When BaZn₃Si (space group R3m, No. 160) is calculated with BEEF-vdW, the formation energy is -0.1 eV/atom.

When HfTi2N (space group Cmmm) is calculated with PBEsol, the formation energy is -1.1 eV/atom.

When CaMgPd₂Si₂ (space group P3̄m1, No. 164) is calculated with HSE06 (remark: doubtful: it includes the strain energy of another functional's geometry), the formation energy is -0.7 eV/atom.

When Cu₂HgSiSe₂S₂ (space group Fmm2, No. 42) is calculated with PBEsol+D3, the formation energy is -0.4 eV/atom.

When Sr₃In₂SnGe (space group Imm2, No. 44) is calculated with SevenNet-l3i5 (machine-learned potential), the formation energy is -0.5 eV/atom.

When AgCuHgSnS4 (space group I-4) is calculated with MACE-MPA-0 (machine-learned potential), the formation energy is -0.3 eV/atom.

We ran HSE06 on ScAuC2 (space group Amm2) and found that its formation energy is 0.4 eV/atom.

We ran rVV10 on CaInSCl (space group R3m) and found that its formation energy is -1.7 eV/atom.

When Ge₃S₂Se (space group Cmcm, No. 63) is calculated with PET-OMAD-S (machine-learned potential), the formation energy is -0.3 eV/atom.

We ran optB88-vdW on AgGaSTe (space group I2₁2₁2₁, No. 24) and found that its formation energy is -0.4 eV/atom.

When Ra2Mg4Se3S3 (space group C2) is calculated with SCAN (remark: doubtful: it includes the strain energy of another functional's geometry), the formation energy is -1.8 eV/atom.

We ran mBEEF on Ti4RhPd (space group P4/mmm) and found that its formation energy is -0.6 eV/atom.

We ran HSE06 on TaTi₃C₂N₂ (space group I4/mmm, No. 139) and found that its formation energy is -1.4 eV/atom.

We ran RPA@r2SCAN on Ti₃AlC (space group Pm3̄m, No. 221) and found that its formation energy is -0.6 eV/atom.

We ran OFR2 on ScTi5 (space group P-62m) and found that its formation energy is 0.0 eV/atom.

When MgGa₂Te₄ (space group I4̄, No. 82) is calculated with SevenNet-0 (machine-learned potential), the formation energy is -0.5 eV/atom.

When Sn₃GeRuP₄ (space group P1, No. 1) is calculated with PET-MAD-S 1.6 (machine-learned potential), the formation energy is -0.2 eV/atom.

We ran r2SCAN on Ni₂CuMg₃ (space group P3̄m1, No. 164) and found that its formation energy is -0.1 eV/atom.

When Ba₂SrMg₂Sb₄ (space group C2/m, No. 12) is calculated with r2SCAN, the formation energy is -1.1 eV/atom.

When Al₂C (space group P3̄m1, No. 164) is calculated with r2SCAN, the formation energy is 0.2 eV/atom.

We ran BEEF-vdW on orthorhombic bismuth(III) selenide and found that its formation energy is -0.4 eV/atom. When Bi2Se3 (R-3m) is measured, the formation enthalpy is -140.2 kJ/mol, or -0.2906 eV/atom (298 K).

When LaGaOTe2 (space group Pca21) is calculated with MACE-MPA-0 (machine-learned potential), the formation energy is -1.7 eV/atom.

When indium(III) sulfide (space group C2/c, No. 15) is calculated with PET-OMat-S+D3(BJ) (machine-learned potential), the formation energy is -0.6 eV/atom. In the lab, In2S3 (I41/amd) shows a formation enthalpy of -355.6 kJ/mol (298 K).

We ran PBEsol on LaYCu₂Ga₂ (space group P3̄m1, No. 164) and found that its formation energy is -0.5 eV/atom.